* CoIr3Sb4Se4 (R3): r2SCAN hole effective mass mh* harmonically averaged over directions 0.400 mₑ
* hafnium copper silicide HfCuSi2 (P4/nmm): HSE06 D(E) averaged from about 0.2 eV below to about 0.2 eV above EF 0.316 states/eV per atom
* C5 Si2 Ta2 Ti1 (P3m1), biaxially strained by -1.5% in the (11-20) plane: PET-OMAD-S (machine-learned potential) volume per atom 12 Å3/atom
* argutite (germanium dioxide), ε = +2% along [110], all other strain components zero: LDA calculated minimum direct energy gap 1.696 eV; vs measured: unstrained GeO2 (rutile, P42/mnm): band gap 4.68 eV
* As1 Ge2 Ti3 Zr3 (P-62m): PBEsol bulk modulus B0 146 GPa
* RbHgScF6 (P312), +2.4% uniaxial strain along [11-20]: SOGGA11-X calculated minimum direct energy gap 7.697 eV
* silver scandium tin oxide AgScSnO4 (I-4): r2SCAN volume per atom 18 Å3/atom
* NaAgAl2S2Te2 (C2): PBEsol ε∞ (isotropic average) 6.447, long-wavelength index of refraction (isotropic average) 2.539
* Mg4RhCu intermetallic (I422): LDA D(E) averaged from about 0.2 eV below to about 0.2 eV above EF 0.240 states/eV per atom
* Ag1 C8 Cu1 N8 Ni2 (Amm2): rev-vdW-DF2+U total magnetic moment per atom 0.1 μ_B/atom
* aluminum gallium oxide AlGa3O4 (C2): r2SCAN+D3(BJ)-ATM highest Γ-point phonon frequency of the simulation cell 700.8 cm^-1, mixing enthalpy with respect to Immm GaO and Immm AlO -29.27 meV/atom
* As2 B1 In3 P1 Sb1 (Cm): LDA D(E) averaged from about 0.2 eV below to about 0.2 eV above EF 0.100 states/eV per atom